Simulation summary

| compound | symmetry | system | functional | remark | result |
|---|---|---|---|---|---|
| trigonal AuNi2Se3 | P-3m1, no. 164 | Ag-for-Au substitution (AgAu), 1 in 6 | GGA-PBEsol | - | density of states within about 0.4 eV of the Fermi level 0.399 states/eV per atom |
| hexagonal Ag2In | P-6m2, no. 187 | Al-for-In substitution (AlIn) (site 1 of 3), 1 in 16 | r²SCAN | doubtful | density of states within about 0.4 eV of the Fermi level 0.244 states/eV per atom |
| tetragonal Ge5La8Sb | I-4, no. 82 | neutral Ge monovacancy (VGe) (site 2 of 2), 28-atom cell | optB86b-vdW | - | density of states within about 0.4 eV of the Fermi level 0.849 states/eV per atom |
| monoclinic Fe2Pd4S3Se | Cm, no. 8 | - | r²SCAN | - | density of states within about 0.4 eV of the Fermi level 0.517 states/eV per atom |
| triclinic As4Ba3Ir3NiRu2Sb2 | P1, no. 1 | - | r2SCAN+rVV10 | - | density of states within about 0.4 eV of the Fermi level 0.550 states/eV per atom |
| trigonal Nb2PtS8Ti | P3m1, no. 156 | neutral interstitial O (O_i), 36-atom cell | GFN1-xTB (tight binding) | - | density of states within about 0.4 eV of the Fermi level 0.795 states/eV per atom |
| orthorhombic As3In5N2 | Imm2, no. 44 | - | r²SCAN | - | density of states within about 0.4 eV of the Fermi level 0.039 states/eV per atom |
| triclinic MoNbS8W2 | P1, no. 1 | Ta-for-W substitution (TaW) (site 1 of 2), 1 in 6 | r2SCAN+D3(BJ) | - | density of states within about 0.4 eV of the Fermi level 0.308 states/eV per atom |
| Nb4Mo3Rh | Pmmm | W substituting for Nb (next to 4 Mo and 4 Rh), 1 in 16 | HSE12 | - | density of states within about 0.4 eV of the Fermi level 0.422 states/eV per atom |
| LaRu2GeSi | I4mm | neutral Ge-on-Si antisite, 25-atom cell | r²SCAN | - | density of states within about 0.4 eV of the Fermi level 0.447 states/eV per atom |
| Ti10Ge3Si3 | P-62m | - | SCAN+rVV10 | - | density of states within about 0.4 eV of the Fermi level 0.660 states/eV per atom |
| orthorhombic Co3Ir5 | Cmmm, no. 65 | neutral Co on the Ir site (CoIr) (site 1 of 3), 32-atom cell | r²SCAN | - | density of states within about 0.4 eV of the Fermi level 1.131 states/eV per atom; spin polarisation near the Fermi level -18.35 %; net spin moment of the cell 32.23 μB; largest spin moment on one atom 2.056 μB |
| PtCu6Zn | P4/mmm | - | BEEF-vdW | - | density of states within about 0.4 eV of the Fermi level 0.275 states/eV per atom |
| trigonal CHfW | P31m, no. 157 | Nb-for-W substitution (NbW), 11.1% Nb | r²SCAN | - | density of states within about 0.4 eV of the Fermi level 0.462 states/eV per atom |
| trigonal Pt4Rh7Ru | P-3m1, no. 164 | Au-for-Rh substitution (AuRh) (site 4 of 4), 3.57% Au | r2SCAN+SOC | - | density of states within about 0.4 eV of the Fermi level 1.368 states/eV per atom |
| rhombohedral Ca3N8NaTa4 | R-3m, no. 166 | - | GGA-PBEsol | - | density of states within about 0.4 eV of the Fermi level 0.287 states/eV per atom; energy of mixing from CaTaN2 and NaTaN2 in the R-3m structure -4.764 meV/atom |
| triclinic PdTe4 | P-1, no. 2 | neutral Pd monovacancy (VPd), 30-atom cell | r2SCAN+D3(BJ) | - | density of states within about 0.4 eV of the Fermi level 0.492 states/eV per atom |
| tetragonal CrPdPtRh | P4mm, no. 99 | Ti-for-Cr substitution (TiCr), 1 in 8 | HSE | - | density of states within about 0.4 eV of the Fermi level 0.506 states/eV per atom; spin polarisation near the Fermi level 0.93 %; net spin moment of the cell 2.272 μB; largest spin moment on one atom 3.055 μB |
| tetragonal Al2CuPt2 | P4/mbm, no. 127 | - | r²SCAN | - | density of states within about 0.4 eV of the Fermi level 0.228 states/eV per atom |
| trigonal Cu2Pt7 | P-31m, no. 162 | neutral interstitial B (B_i), 27-atom cell | HISS | - | density of states within about 0.4 eV of the Fermi level 0.549 states/eV per atom |
| orthorhombic Ag4Ca3Sr | Pmm2, no. 25 | - | r2SCAN+SOC | - | density of states within about 0.4 eV of the Fermi level 0.533 states/eV per atom |
| monoclinic Au8CdCu5Zn2 | Cm, no. 8 | far pair | r²SCAN | - | density of states within about 0.4 eV of the Fermi level 0.271 states/eV per atom |
| rhombohedral Co3FeMg2 | R-3m, no. 166 | - | r²SCAN | - | density of states within about 0.4 eV of the Fermi level 0.647 states/eV per atom; spin polarisation near the Fermi level -51.26 %; largest spin moment on one atom 2.693 μB |
| orthorhombic AlAu3Y4 | Pmm2, no. 25 | - | HSE | - | density of states within about 0.4 eV of the Fermi level 0.663 states/eV per atom |
| VAl5 | P6322 | - | DFT-LDA | - | density of states within about 0.4 eV of the Fermi level 0.634 states/eV per atom; spin polarisation near the Fermi level -11.61 %; largest spin moment on one atom 0.366 μB |
| cubic Al16Ir7Ti6 | Fm-3m, no. 225 | neutral interstitial O (O_i), 29-atom cell | optB86b-vdW | doubtful | density of states within about 0.4 eV of the Fermi level 0.484 states/eV per atom |
| tetragonal Sb4Ta5 | I4/m, no. 87 | neutral Ta on the Sb site (TaSb), 27-atom cell | r²SCAN | - | density of states within about 0.4 eV of the Fermi level 0.473 states/eV per atom |
| tetragonal Sn9SrY2 | P4/mmm, no. 123 | Al-for-Sn substitution (AlSn) (site 1 of 4), 1 in 18 | GGA-PBEsol | - | density of states within about 0.4 eV of the Fermi level 0.458 states/eV per atom |
| Ti6PdSb2 | P31m | neutral Sb vacancy, 27-atom cell | r2SCAN-L | - | density of states within about 0.4 eV of the Fermi level 1.155 states/eV per atom |
| tetragonal Cu5S4 | I-42m, no. 121 | neutral Cu monovacancy (VCu) (site 1 of 3), 36-atom cell | GGA-PBEsol | - | density of states within about 0.4 eV of the Fermi level 0.676 states/eV per atom |
| PuB2C | R-3m | - | PBEsol+SOC | - | density of states within about 0.4 eV of the Fermi level 1.098 states/eV per atom; largest spin moment on one atom 4.089 μB; largest orbital moment on one atom, in size 2.380 μB |
| B3N2As | P3m1 | Te substituting for As (site 2 of 2), 1 in 8 | r²SCAN | doubtful | density of states within about 0.4 eV of the Fermi level 0.155 states/eV per atom |